r2SCAN ΔSCF predicts that an O atom (neighbours Ga at 1.82 Å (which has 4 O), Ga at 1.87 Å (4 O), Ga at 2.19 Å (5 O); 2.62 Å from the defect) at an O vacancy (charge +2; the missing O was bonded to 2 Ga and 1 Zn; nearest metals Ga at 1.6 Å, Ga at 2.4 Å, Zn at 2.7 Å, Ga at 3.0 Å and Ga at 3.5 Å) in amorphous indium gallium zinc oxide with an atomic ratio of In:Ga:Zn = 1:4:1 (remark: not checked against measurements; a learned potential made the glass; includes a lasting rearrangement of the glass; without the cell's charged background, about 0.2 eV higher per unit of positive charge) has an O 1s core-level binding energy shift relative to the O average in the defect-free film of 0.62 eV.
rev-vdW-DF2 predicts that the reaction CH3OH* → CH3* + OH* on Rh(111) precovered with 1.9 (Cp) per nm² (1.57 nm² cell) (remark: a lower path, on which other bonds change too, may exist) has a C-O bond length in the transition state (breaking bond) of 1.95 Å, an imaginary frequency of the transition state (magnitude, rigid slab) of 590 1/cm, a net atomic Bader charges summed over the adsorbate in the transition state of -0.21 e and a ΔE$_{ZPE}$‡ for the forward reaction of -0.10 eV.
PBEsol on r2SCAN geometries predicts that a tin substitutional on titanium (Sn$_\text{Ti}$) in Ti$_{2}$CN (I4$_{1}$/amd, tetragonal) (chemically ordered alloy) (remark: not checked against measurements) has a solution energy of Sn relative to bulk Sn and bulk Ti of 6.49 eV.
ωB97M-V/C-PCM//B3LYP-D4 predicts that the aqueous cleavage of the Si-O bond of Si(CH3)2(OH)-OSiH3 (a cluster model of a low-k organosilicate) by H2PO4⁻ (3 further explicit waters, etchant at 1 mol/L, associative path) (remark: this method missed its lab check) has a Gibbs free energy of the reactant complex relative to the separated reactants at 25 °C of 10.4 kJ mol⁻¹, a ΔG of the first intermediate (adduct) vs. separated reactants at 25 °C of 97.7 kJ mol⁻¹, a free energy of the hydrogen-transfer transition state TS2 with respect to the isolated reactants at 25 °C of 107.1 kJ mol⁻¹, a Gibbs free energy of the second intermediate (adduct) relative to the separated reactants at 25 °C of 67.7 kJ mol⁻¹, a Gibbs free energy of TS3 (Si-O bond cleavage) relative to the separated reactants at 25 °C of 86.8 kJ mol⁻¹ and a Gibbs free energy of the product complex relative to the separated reactants at 25 °C of 17.8 kJ mol⁻¹.
LC-ωPBE-D3(BJ)/SMD//B3LYP-D4 gives the aqueous cleavage of the Si-N bond of Si(OH)3-NHSiF3 (a cluster model of silicon nitride) by water (helped by H3PO4) (3 further explicit waters, etchant at 1 mol/L, associative path) (remark: this method missed its lab check) a Gibbs free energy of the reactant complex relative to the separated reactants at 25 °C of 14.6 kJ mol⁻¹, an activation free energy ΔG‡ from the isolated reactants to TS1 at 25 °C (H transfer with formation of the Si-O bond) of 73.4 kJ mol⁻¹, a ΔG of the first intermediate (adduct) vs. separated reactants at 25 °C of 59.9 kJ mol⁻¹, a Gibbs free energy of the second intermediate (adduct) relative to the separated reactants at 25 °C of 47.5 kJ mol⁻¹ and a Gibbs free energy of the product complex relative to the separated reactants at 25 °C of 1.7 kJ mol⁻¹.
rev-vdW-DF2 gives the band of the antisymmetric Ti-N stretch of NH bonded to three Ti (mixed with the antisymmetric Ti-N stretch of N bonded to Mo and three Ti; 13 modes per cell) at the reacting site after the step N-H* + MoO2Cl2 → N-MoO2Cl* + HCl on TiN(111), with a full layer of NH in the places of the next N (0.9 nm² cell) (remark: not checked against measurements; an idealized termination; the product may have lower forms; less sure, as it couples to atoms that were held) an infrared intensity per cell for polarization perpendicular to the surface of 0.7 km/mol.
B2GP-PLYP-D3(BJ)//ωB97X-D3(BJ) predicts that the gas-phase dissociative ionization e⁻ + ZnCl(NMe2) → ZnCl + NMe2⁺ (rearranged) + 2 e⁻ (remark: not checked against measurements) has a thermochemical onset at 0 K of 8.58 eV.
rev-vdW-DF2 predicts that 3-atom iridium cluster on the (111) surface of silicon, each top Si atom capped by one H (most stable structure found, including reactions with the surface) (remark: the same calculation in r2SCAN+rVV10 missed its lab check; it reacts with the surface, and a lower structure may well be missing) has a per-atom dissociation energy of the supported cluster into isolated adatoms of 1.13 eV.
LAK + Landauer transport predicts that Co substituting for Ti at the (113) twin boundary in C54 TiSi2 (1.4 solute atoms per nm², with a the shortest axis and c the longest) (remark: the same calculation in r2SCAN missed its lab check on pure metals' clean boundaries; may not be converged) has an additional specific resistance due to the solute of 0.18 fΩ m², an areal resistance of 1.84 fΩ m², an average probability of electron reflection of 52.6 % and a Landauer–Büttiker conductance per unit area of 0.2863 ×10¹⁵ S/m².
r2SCAN+rVV10 with HSE06 band edges gives a molybdenum interstitial (Mo$_\text{i}$) in Al$_{2}$SbAs (P$\bar{4}$m2, tetragonal) (chemically ordered alloy) (remark: a lower state may be missing; such peaks were too low in GaN) an emission maximum assuming radiative hole capture by a center of charge 0 of 0.75 eV.
PBEsol + harmonic transition-state theory on rescaled r2SCAN geometries and vibrations gives fluorine hopping between interstitial positions in Ta$_{5}$N$_{6}$ (P6$_{3}$/mcm, hexagonal) (slowest diffusion direction, parallel to the (001) plane) (remark: not checked against measurements; the real crystal is probably full of vacancies, unlike this ideal one; one saddle of the network is mostly a move of host atoms, with an assumed prefactor; most of the impurity would be trapped at vacancies, so a measured diffusivity would be lower) a log10 diffusivity (m²/s, T = 100 °C) of -58.7, a log10 diffusivity (m²/s, T = 400 °C) of -35.6, a log10 diffusivity (m²/s, T = 800 °C) of -24.9, an activation energy for diffusion from the Arrhenius slope at 400 °C of 3.84 eV and a log₁₀ of the diffusivity prefactor in m²/s at 400 °C of -6.8.
DFT-r2SCAN gives As on Si's site next to Cl on C's site in 4H-SiC (P63mc) (4H polytype, charge 0, Cs symmetry) a mean Cl–Si distance (defect Cl to 2 Si neighbours) of 2.192 Å and a net spin magnetic moment of 0 μ_B.
r2SCAN+rVV10 on rev-vdW-DF2 geometries gives an ordered monolayer of the phosphonic acid C11H26NO3P (R-PO(OH)2 → RPO3H* + ½ H2, R = 11-aminoundecyl) on bare Ni(111) substrate (grafting density 3.85 molecules/nm², 1 per simulation cell) (remark: not checked against measurements; uncertain by about 0.2 μB) a FM slab spin moment difference, coated minus uncoated of 0.2 μB per molecule.
r2SCAN+rVV10 gives the band of the rock of CH3 bonded to C (mixed with the Mo-N stretch of N bonded to C and Mo; the highest in wavenumber of 4 such; one mode per cell) at the reacting site after the step N-H* + Mo(NtBu)2(NMe2)2 → N-Mo(NtBu)2(NMe2)* + HNMe2 on β-phase Si$_{3}$N$_{4}$ (0001) surface with areal densities of 6.0 NH$_{2}$/nm² and 6.0 NH/nm² (cell area 1.5 nm²) (remark: such values missed their lab check in r2SCAN+rVV10; the product may have lower forms) a wave number (harmonic) of 1175 1/cm and a harmonic wavenumber with deuterium substituted for hydrogen of 1044 1/cm.
r2SCAN+rVV10 gives the band of the bend of OH bonded to Si (mixed with the Si-O stretch of OH bonded to Si; motion of the slab's own bonds; 2 modes per cell) at the reacting site before the step O-H* + SiMe3(NMe2) → O-SiMe3* + HNMe2 on alpha-cristobalite SiO$_{2}$ (101) surface carrying 4.9 × 10¹⁴ single silanols/cm² (cell area 1.6 nm²) (remark: not checked against measurements) an infrared intensity per cell for polarization perpendicular to the surface of 2.2 km/mol.
DFT-r2SCAN gives interstitial Ni at the core of the 90° Shockley partial dislocation with P core atoms in GaP (F$\bar{4}$3m, cubic) (Burgers vector 1/6⟨112⟩, line along ⟨110⟩, glide plane (111), core structure: glide set, with the double-period reconstruction, one defect per 15.4 Å of line) (remark: not checked against measurements; includes the potential of a charged line, which depends on the cell) an ε(0/-2) − E$_{VBM}$,bulk at the core of 0.61 eV.
DD-r2SCAN predicts that substitutional sulfur (S$_\text{C}$) in diamond (C) (net magnetization 0 μB (q = +2), 1 μB (q = +1)) (remark: such values missed their lab check) has a vertical photoluminescence energy for electron capture at charge +2 of 2.61 eV, an E$_{abs}$ for electron photoemission to the conduction band from q = +1 (vertical) of 3.58 eV, a vertical emission energy for radiative capture of a hole by the defect in charge state +1 of 2.00 eV and a vertical photoionisation energy for hole release from charge state +2 of 2.98 eV.
RPBE//rev-vdW-DF2 predicts that the surface reaction ZrCl$_{4}$* + AlH$_{2}$* → AlH$_{2}$Cl* + ZrCl$_{3}$* on an Al-terminated (110) slab of D0_23 ZrAl$_{3}$ (remark: this method puts whole depositions too far uphill) has an energy change of the surface reaction, each species adsorbed on its own of 0.15 eV.
rev-vdW-DF2 predicts that the band of the symmetric Hf-O stretch of O bonded to Hf and three Zn (mixed with the Zn-O stretch of O bonded to Hf and three Zn; one mode per cell) at the reacting site after the step HfCl4 → HfCl3* + Cl* on bare wz-ZnO(10$\bar{1}$0) (cell area 1.3 nm²) (remark: not checked against measurements; the product may have lower forms) has an infrared intensity per cell for polarization perpendicular to the surface of 47 km/mol.
DFT-HSE06 predicts that interstitial H near the interface of amorphous ZrO2 on amorphous Al2O3 (1.9 Å into the amorphous ZrO2 from interface 2, bonded to 1 O at charge +1, bonded to 2 Zr at charge -1) (remark: one site in one model) has a net spin moment of the cell at charge +1 of 0.00 μ_B, a shortest bond length of the H atom, to O, charge state +1 of 0.979 Å and an IAO atomic charge of H for the defect in charge state +1 of 0.38 e.
DFT-r2SCAN gives Bi impurity in NiAl (Pm$\bar{3}$m, cubic) (element-rich limits at μ$_{i}$ = μ$_{i}$(pure element) or where a vacancy formation energy reaches zero, other compounds neglected) (remark: this method missed its lab check; this route is in doubt) a Q (V_Al mechanism, equilibrium, Ni-rich, from the most stable site) of 2.54 eV and a Q (V_Al mechanism, equilibrium, Al-rich, from the most stable site) of 3.60 eV.
HSE06 on r2SCAN+rVV10 geometries gives polar Pca2₁ Hf$_{0.5}$Zr$_{0.5}$O$_{2}$ containing Ca on 6.25% of cation sites together with compensating O-site vacancies on 3.12% of O sites ((001) thin film, in-plane biaxial strain +2%, one Hf$_{15}$Zr$_{15}$Ca$_{2}$O$_{62}$ quasirandom supercell, homogeneous ferroelectric switching along the Pbcm path in which O²⁻ penetrates the cation planes) a theoretical bandgap energy (at the transition state) of 4.8 eV.
ωB97M-V/SMD//B3LYP-D4 gives the first transition state in the aqueous cleavage of the Mo-O bond of MoO2(OH)-OMoO2OH (a cluster model of MoO3) by NH2OH (by its O) (3 further explicit waters, etchant at 1 mol/L, a path on which the metal first binds the new group; at this point: Mo-O forms and H transfer) a Wiberg bond index (WBI) for the incipient Mo–O bond of 0.21.
DFT-HSE06 predicts that Hf on Al's site next to N on O's site in theta-Al2O3 (C2/m) (in its lowest form at each charge) (remark: the supercell may bias an open shell's anisotropy; not checked against measurements) has a (-1/-2) charge transition level above the VBM at -1.5% hydrostatic volume change of 6.322 eV, a (-1/-2) charge transition level above the VBM at +1.5% hydrostatic volume change of 6.249 eV, a Fermi level above E$_{V}$ at which the stable charge state changes between -1 and -2, with -2% biaxial strain in the (001) plane of 6.317 eV, a Fermi level above E$_{V}$ at which the stable charge state changes between -1 and -2, with +2% biaxial strain in the (001) plane of 6.242 eV, a Fermi level above E$_{V}$ at which the stable charge state changes between -1 and -2, at -1% strain under uniaxial stress along [100] of 6.315 eV and a Fermi level above E$_{V}$ at which the stable charge state changes between -1 and -2, at +1% strain under uniaxial stress along [100] of 6.260 eV.